Calculated properties

1. Ti2GeO [R-3m]: DFT (PBEsol) (remark: doubtful) ωp ∥ c 3.385 eV
2. La3Al [I4/mmm]: DFT (PBEsol) (remark: doubtful) ωp ∥ c 4.184 eV
3. V4Ta [R-3m]: DFT (PBEsol) (remark: doubtful) ωp ∥ c 6.092 eV
4. La2AgCuSi2 [P-6m2]: r2SCAN meta-GGA (remark: doubtful: two programs disagree under PBEsol) ωp ∥ c 0.825 eV, c-axis resistivity–mean free path product 185.9 10⁻¹⁶ Ω m²